The (001) surface of scheelite thorium orthogermanate (5.7 Å film) was studied in DFT (PBEsol), where its CBM depth below vacuum equals 2.94 eV. Within DFT (PBE), the (11$\bar{2}$0) surface of rhombohedral ordered Mg$_{0.5}$Zn$_{0.5}$O in #160 (9.8 Å film) is found to have a CBM depth below vacuum of 3.71 eV. The (001) surface of monoclinic Ga$_2$Al$_2$SiO$_8$ in #12 (22.3 Å film) was studied in DFT (PBEsol), where its CBM depth below vacuum equals 4.86 eV. Within PBEsol+D3(BJ), the (110) surface of Ga2SeS in Pmn21 (10.4 Å film) is found to have a CBM depth below vacuum of 4.16 eV. The (100) surface of orthorhombic silicon(IV) oxide (SiO$_2$) in #33 (10.3 Å film) was studied in HSE06 hybrid DFT, where its CBM depth below vacuum equals 4.26 eV. Measurements on SiO2 (phase not stated) find an electron affinity of 0.9 eV. Within DFT-LDA, the (010) surface of monoclinic BiSbSTe$_2$ in #12 (4.2 Å film) is found to have a CBM depth below vacuum of 3.99 eV. Within HSE06@PBE, a sheet of molybdic anhydride-II (2 layers) is found to have a CBM depth below vacuum of 6.29 eV. When MoO3 (Pnma) is measured, the electron affinity is 6.4 eV. The (0001) surface of CaMg2Bi2 in P-3m1 (22.8 Å film) was studied in PBEsol+D3(BJ), where its CBM depth below vacuum equals 3.10 eV. The (11-20) surface of InGaZnO4 in R3m (4.9 Å film) was studied in DFT (PBE), where its CBM depth below vacuum equals 4.35 eV. A sheet of 1T-PtSe2 in P-3m1 (1 layer) was studied in rev-vdW-DF2, where its CBM depth below vacuum equals 4.57 eV. The (11$\bar{2}$0) surface of rhombohedral Al$_3$InAsSb$_3$ in #160 (13.0 Å film) was studied in HSEsol, where its CBM depth below vacuum equals 4.30 eV. Within BLYP, the (110) surface of cubic indium mononitride (14.1 Å film) is found to have a CBM depth below vacuum of 4.62 eV. As measured, InN (P63mc) has an electron affinity of 5.8 eV (approximate). A sheet of MoS2 was studied in rSCAN, where its CBM depth below vacuum equals 4.19 eV. Within r2SCAN meta-GGA, the (10$\bar{1}$0) surface of trigonal Cu$_2$GaAlO$_4$ in #164 (5.0 Å film) is found to have a CBM depth below vacuum of 3.69 eV. Within DFT (PBE), the (100) surface of monoclinic ordered KCl$_{0.6}$Br$_{0.4}$ in #12 (19.9 Å film) is found to have a CBM depth below vacuum of 2.54 eV. A (001) film of Sc$_2$InN$_3$ (about 10 Å thick ({110} on the underlying cubic axes), with Y for the outermost Sc) was studied in DFT (PBEsol), where its CBM depth below vacuum equals 2.36 eV. Within HSEsol, the (111) surface of cubic cesium chlorostannate (Cs$_2$SnCl$_6$) in #225 (17.3 Å film) is found to have a CBM depth below vacuum of 3.82 eV. Within DFT (PBE), the (11$\bar{2}$0) surface of wurtzite tin monocarbide (7.1 Å film, hydrogen-capped) is found to have a CBM depth below vacuum of 2.20 eV. The (001) surface of B1 muriate of potash (12.5 Å film) was studied in DFT (PBE), where its CBM depth below vacuum equals 1.20 eV. Experimentally, KCl (Fm-3m) has an electron affinity of 0.38 eV (single crystal, additively coloured crystal with K colloids, 300-450 C, assuming metal work function 2.2 eV, electronic conductivity temperature dependence). Within PBE+D3(BJ), a sheet of rhombohedral ordered InSe$_{0.5}$S$_{0.5}$ in #160 (3 layers) (remark: doubtful) is found to have a CBM depth below vacuum of 4.86 eV. Within DFT-LDA, the (001) surface of SrHfO3 in Pnma (11.5 Å film) is found to have a CBM depth below vacuum of 2.40 eV. The (010) surface of orthorhombic CsHClF in #46 (10.3 Å film) was studied in HSE06 hybrid DFT, where its CBM depth below vacuum equals 1.30 eV. Within DFT (PBE), a sheet of HfPtSe$_2$Te$_2$ (remark: doubtful: the cells may differ in a second way, such as a distortion that only some of them made, so their differences needn't come from the stated change) is found to have a CBM depth below vacuum of 4.39 eV. Within HSE06 hybrid DFT, the (11$\bar{2}$0) surface of rhombohedral ordered Li$_2$S$_{0.5}$Se$_{0.5}$ in #166 (8.3 Å film) is found to have a CBM depth below vacuum of 1.75 eV.